Calculated properties

Formula, Space group, System, Method, Remark, Result
a-SiO2 (4.1 OH/nm²), -, "etch step (*O)3SiF + HCl(g) + NH3(g) → (*O)2SiClF + *OH + NH3(g) (HCl breaking the Si-O back bond, with NH3 as the proton's relay), central Si with r(Si–F) = 1.58 Å and r(Si–O) = 1.60, 1.61, 1.63 Å before reaction, scissile bond 1.63 Å, A_cell = 1.45 nm²", rev-vdW-DF2//r2SCAN+rVV10, "not checked against measurements; a proton is already shared or passed in the adsorbed state; one patch of a glass that a learned potential made; one site of one small amorphous model; the reference surface relaxed to a lower form; the surface is metastable, as it has a lower form", combined adsorption energy E_ads of both molecules in the pre-reaction complex (negative if favourable) -1.70 eV
formation of HfCl3 and GeH3Cl from HfCl4 and GeH3 via gas-phase abstraction, -, -, ωB97M-V//ωB97X-D3(BJ), this method missed its lab check on transition metals' reaction enthalpies; strong spin-orbit coupling is left out, heat of reaction ΔH at 298 K 89.6 kJ mol⁻¹; free enthalpy of reaction Δ_rG at 100 °C and 1 bar 84.7 kJ mol⁻¹; free enthalpy of reaction Δ_rG at 200 °C and 1 bar 83.6 kJ mol⁻¹; free enthalpy of reaction Δ_rG at 300 °C and 1 bar 82.5 kJ mol⁻¹; free enthalpy of reaction Δ_rG at 400 °C and 1 bar 81.5 kJ mol⁻¹
amorphous GeSe2, -, "reaction Se-Se + H2 → Se-H + H-Se of one molecule with one Se-Se bond, at one 2.41 Å bond picked for a low transition state, with the attacked Se bonded to 1 Ge and 1 Se, and the leaving Se to 1 Se and 1 Ge at an angle of 96° to the bond", r2SCAN on r2SCAN+rVV10 geometries, not checked against measurements; a learned potential made the glass, ΔE(free molecule + empty glass → pre-reaction complex) 0.22 eV
amorphous In-Zn mixed oxide with a molar In-to-Zn ratio of 1:3, -, "O atom (bonded to 4 Zn; 2.95 Å from the defect) at an O vacancy holding two H (charge +2; as one H on metal and a hydroxyl; the missing O was bonded to 4 Zn; nearest metals Zn at 1.9 Å, Zn at 1.9 Å, Zn at 2.1 Å, Zn at 3.2 Å and Zn at 3.4 Å)", HSE06 on r2SCAN geometries, such values missed their lab check; a learned potential made the glass, C_Q(¹⁷O) 2.01 MHz
HCN* → CH* + N* on Al/Cu-terminated θ-CuAl2(101), -, -, rev-vdW-DF2, the surface itself rearranges, "length of the breaking C-N bond in the transition state 2.07 Å; ν‡ (magnitude of the imaginary frequency, fixed slab) 257 cm⁻¹; Q_ads^TS (Bader, net) -3.22 e; zero-point energy correction to the forward activation energy -0.06 eV"
zinc-blende GaP, F-43m, "Si-on-Ga substitution (Si_Ga), charge +1, Td symmetry, local vibrational mode: the only one, 3-fold degenerate", PBEsol at r2SCAN's lattice, -, vibrational wavenumber in the harmonic approximation using a cell with 64 sites and a single k point 450 cm⁻¹
Ga2O3 in the amorphous state, -, "Ga atom (neighbours O at 1.82, 1.83, 1.85 and 1.85 Å; nearest metal Ga at 2.96 Å; 2.15 Å from the defect) at an O vacancy with one H 3.4 Å away (charge 0; as H on metal; the missing O was bonded to 3 Ga; the metals nearest to the vacant site are Ga at 2.2 Å, Ga at 2.4 Å, Ga at 2.6 Å, Ga at 3.1 Å and Ga at 3.3 Å)", LAK on r2SCAN geometries, not checked against measurements; a learned potential made the glass; the isotropic part lacks core polarization; this form is never the stable one in HSE06, isotropic ⁶⁹Ga hyperfine interaction A_iso -17.0 MHz; ⁶⁹Ga hyperfine tensor principal component with the smallest absolute value -16.4 MHz; principal ⁶⁹Ga HFCC (middle in magnitude) -16.7 MHz; principal value of A(⁶⁹Ga) with the largest magnitude -17.8 MHz
the aqueous cleavage of the Si-N bond of SiF3-N(CH3)SiH3 (a cluster model of SiCN) by acid hydrolysis with H3O⁺, -, "3 further explicit waters, etchant at 1 mol/L, associative path", PBE0-D3(BJ)/SMD//B3LYP-D4, this method missed its lab check, G(reactant complex) − G(separated reactants) at 25 °C 33.0 kJ mol⁻¹; Gibbs energy change from the separated reactants to the first intermediate (adduct) at 25 °C 58.1 kJ mol⁻¹; free energy of the hydrogen-transfer transition state TS2 with respect to the isolated reactants at 25 °C 59.3 kJ mol⁻¹; Gibbs free energy of the second intermediate (adduct) relative to the separated reactants at 25 °C 21.3 kJ mol⁻¹; relative free energy ΔG of the adduct INT3 at 25 °C with the separated reactants as reference 0.7 kJ mol⁻¹; ΔG_PC relative to isolated reactants (T = 25 °C) -36.3 kJ mol⁻¹
SiCl adsorbed on Rh(100), -, cell cross-section 1.16 nm^2, RPBE//rev-vdW-DF2, -, "average formation energy per adsorbate at a coverage of 0.9 nm⁻², relative to gas-phase SiH4, HCl and H2 -2.99 eV; average formation energy per adsorbate at a coverage of 6.9 nm⁻², relative to gas-phase SiH4, HCl and H2 -2.99 eV; average formation energy per adsorbate at a coverage of 7.7 nm⁻², relative to gas-phase SiH4, HCl and H2 -2.80 eV; average formation energy per adsorbate at a coverage of 8.6 nm⁻², relative to gas-phase SiH4, HCl and H2 -2.63 eV; average formation energy per adsorbate at a coverage of 10.3 nm⁻², relative to gas-phase SiH4, HCl and H2 -2.26 eV"
a-InGaZnO (In:Ga:Zn = 1:3:2), -, "O atom (of a hydroxyl; neighbours Zn at 2.01 Å (which has 4 O), In at 2.21 Å (5 O), Zn at 2.23 Å (4 O); H at 0.971 Å; 0.97 Å from the defect) at interstitial H (charge +1; as a hydroxyl; nearest metals Zn at 2.4 Å, In at 2.5 Å, Zn at 2.6 Å, Ga at 2.8 Å and Zn at 3.5 Å), 1 eV line broadening, absolute energy scale set by the measured peak of ZnO", r2SCAN with half a core hole, such values missed their lab check; a learned potential made the glass, O K-edge absorption onset at a cross section of 0.25 Mb 533.40 eV; O K-edge XAS centroid (528–548 eV) 540.06 eV; O K-edge XAS peak position (1st of 3 peaks) 536.7 eV; energy of the 2nd of 3 peaks in the O K-edge XANES 539.6 eV; position of the 3rd of 3 oxygen K-edge X-ray absorption peaks 542.2 eV
gaseous SnMe2I2, -, name: diiododimethyltin, binary-encounter-Bethe (BEB) theory on G0W0 levels//ωB97X-D3(BJ), not checked against measurements, electron energy at the peak of the ionisation cross section 57 eV
amorphous In-Zn oxide (In:Zn = 1:2), -, "In atom (bonded to 6 O at 2.10 to 2.46 Å), defect-free, quenched sample 5", LAK on r2SCAN geometries, "such values missed their lab check, which had only other elements; a learned potential made the glass", ¹¹⁵In NQCC (C_Q) 139 MHz
fcc Ir Σ9 (114)[1-10] symmetrical tilt grain boundary with Zn impurity, -, "solute on the Ir site 3.0 Å away from the interface plane, boundary area of 1.25 nm² per solute atom", r²SCAN, this method missed its lab check, segregation energy from substitutional solution in bulk iridium (negative when the solute is bound) -0.27 eV
"hydroxylated α-Al2O3(0001), with 15.3 bridging OH per nm²", -, "band of the O-H stretch of hydrogen-bonded OH bonded to two Al and Ru (the lower in wavenumber of 2 such; one mode per cell) at the reacting site after the step O-H* + Ru(EtCp)2 → O-Ru(EtCp)* + EtCpH, 1.4 nm² cell", r2SCAN+rVV10, the product may have lower forms, d_avg of the bonds involved in the stretching mode 0.978 Å; longitudinal interatomic force constant (Cartesian IFC) of the bond 41.9 eV/Å²; d(H···O) 2.03 Å
anatase-phase TiO2 with 1 Lu substituted for Ti and 1 H inserted interstitially in a cell of 16 formula units, -, "cell relaxed to zero stress, most favorable configuration found, in space group Pm", r2SCAN+rVV10, not checked against measurements, mean bond distance around Ti 1.945 Å; effective coordination number (ECN) of titanium 5.9; mean bond distance around Lu 2.128 Å; effective coordination number (ECN) of lutetium 5.9; mean bond distance around H 0.974 Å; effective coordination number (ECN) of hydrogen 1
reaction Me-amd* → CH3CNCH3* + CH3N* on Sc/Si-terminated ScSi(010) (axes c < a < b), -, "Me-amd: N,N'-dimethylacetamidinate", RPBE//rev-vdW-DF2, "the surface itself rearranges; the barrier may be too low, as DFT didn't follow the whole path", E_a from the adsorbed reactant 2.02 eV